First-principles data

r2SCAN gives a Cu3Au-type La₃In(111) slab (remark: on (111), O next to La, H to In and La) a r²SCAN barrier height ΔE‡ for dissociating adsorbed H₂O of 0.22 eV, an adsorption energy ΔE_ads of H₂O dissociated into neighboring fragments, calculated with r2SCAN of -2.69 eV and a r2SCAN transition-state energy for H₂O dissociation of -0.568 eV.
HSE06 predicts that ordered Mg₀.₂₅Hg₀.₇₅Se (space group P4̄3m) has a computed min. direct gap of 0.77 eV.
HSE06 gives La₁₂Ga₂₀O₄₇Se (space group P1) an enthalpy of formation of -2.55 eV atom⁻¹.
r2SCAN predicts that ScAu (space group Pm-3m) has a density ρ of 10.37 g/cm^3, an energy above the convex hull of competing phases of -51 meV per atom, a cohesive energy per atom of 4.58 eV atom⁻¹ and a density of states at the Fermi level of 0.59 per eV per atom.
r²SCAN+U predicts that NaV3O7 (space group C2) has an enthalpy of formation of -2.43 eV atom⁻¹.
r2SCAN gives a pyrite-type FeSe₂(110) slab (nonmagnetic calculation) a γ_surf of 1.25 J/m^2.
an optimally tuned hybrid (PBE-based) predicts that AgZn₃InS₅ (space group P1) has a tuned percentage of short-range HF exchange of 30.1 % and a Wannier function spread (tuning orbital) of 2.09 Å².
r2SCAN gives RbGd₂CuS₄ (space group Cmcm) a maximum magnetic moment on an individual atom of 6.95 μ_B, a volume magnetization μ_0M of 0.00 T and an energy by which FM order is favored over the best competing order of -4 meV per magnetic atom.
Experimentally, MgO (Fm-3m) has an electron affinity of 0.85 eV and an ionisation energy of 6.7 eV (MIES). r²SCAN+rVV10 predicts that the (110) surface of MgO (space group Pm-3m) has an electron affinity E_ea calculated with a semilocal XC functional of 0.72 eV and an E_vac − E_VBM (semilocal DFT) of 4.30 eV.
r²SCAN+rVV10 gives a LiB₆C(010) slab (space group Amm2) an ionization potential of 3.96 eV.
Experiment gives La2S3 (phase not stated) a band gap of 2.91 eV. HSE06 predicts that La2S3 (space group Pnma) has a computed bandgap of 1.74 eV.
the study of a defect (r²SCAN+rVV10, against HSE06's band edges) gives a Li dopant on a Zn site (Li_{Zn}) in ordered Cd₀.₅Zn₀.₅Te₀.₂₅Se₀.₇₅ (space group C2) an E_form (mid-gap Fermi level, growth conditions favoring the defect) of 0.29 eV and a mid-gap defect formation energy minimised over sites and allowed chemical potentials of 0.29 eV.
r2SCAN predicts that an AgB₃O₅(011) slab (space group Pna2₁) (remark: may be polar) has a γ_surf of 0.96 J/m^2.
r²SCAN+rVV10 gives a W₅Si₃(100) slab (space group I4/mcm) a γ_surf of 2.83 J/m^2.
r²SCAN+rVV10 predicts that V₃MoO₄(AsO₄)₄ (space group P2) has an enthalpy of formation of -1.86 eV atom⁻¹.
Measurements on Os3Ir (phase not stated) find a band gap of 0 eV (a metal, no gap). r2SCAN gives Os3Ir (space group Fm-3m) a computed bandgap of 0.00 eV.
r²SCAN+rVV10 gives ordered HgSn₀.₅Ge₀.₅As₂ (space group I4̄) an area fraction of {001} facets in the Wulff shape of 0.1 %.
r2SCAN gives Sc₅Sb₄Te (space group Immm) a magnetic moment of 0.00 μB/atom.
PBEsol predicts that La6As5Te (space group C2/m) has a shear elastic modulus of 41 GPa and an elastic modulus (E) of 102 GPa.
r²SCAN+rVV10 predicts that Sm₂SnI₂ (space group R3̄m) (remark: 4f moments left out) has a magnetic moment of 0.00 μB/atom.
r2SCAN predicts that an Al₂GeO₅(011) slab (space group Pnnm) has a γ_surf of 0.85 J/m^2.
r2SCAN predicts that Cu₂HgS₃ (space group Imm2) has an enthalpy of formation of -0.23 eV atom⁻¹.
Experiment gives ZrSiO4 (I41/amd) a band gap of 6.5 eV (body-centred tetragonal, approximate). HSE06 gives zircon (ZrSiO₄) a computed min. direct gap of 6.73 eV and a computed E_gap with SO coupling of 6.45 eV.
r2SCAN gives Sc10Ga3Te3 (space group P-62m) a density ρ of 4.99 g/cm^3, an energy above the convex hull of competing phases of 25 meV per atom, a cohesive energy per atom of 4.28 eV atom⁻¹ and a density of states at the Fermi level of 0.56 per eV per atom.
r²SCAN+rVV10 predicts that In24RhAs7Se48 (space group P1) has a computed bandgap of 0.88 eV.
r2SCAN predicts that a V₅Si₃(101) slab (space group I4/mcm) has a γ_surf of 2.75 J/m^2.
r2SCAN gives ScHf₃ (space group P6₃/mmc) a density ρ of 10.65 g/cm^3, an energy above the convex hull of competing phases of 11 meV per atom, a cohesive energy per atom of 5.77 eV atom⁻¹ and a density of states at the Fermi level of 0.62 per eV per atom.
r2SCAN predicts that the S interstitial (Sᵢ) in MgZr₂N₃ (space group Pnma) (remark: with one N atom pushed out of its site, with the framework broken) has a binding energy of an extra sulfur atom to the host lattice of -3.68 eV.
an optimally tuned hybrid (PBE-based, with a spin-orbit correction) predicts that MgAl₂GeN₄ (space group Pmn2₁) has a computed difference between the minimum direct gap and the fundamental gap with the optimally tuned hybrid functional of 0.00 eV.
r²SCAN, averaged at 300 K, over all directions predicts that clinopyroxene MgGeO3 (space group C2/c) has a direction-averaged hole mass of 2.19 m_0.
r²SCAN+rVV10 predicts that LaVO₄ (space group P2₁/c) has a density ρ of 5.11 g/cm^3, an energy above the convex hull of competing phases of -167 meV per atom and a cohesive energy per atom of 6.73 eV atom⁻¹.
r2SCAN predicts that Y₉In₃N₂ (space group P3̄m1) has an average volume per atom of 24.3 Å^3/atom.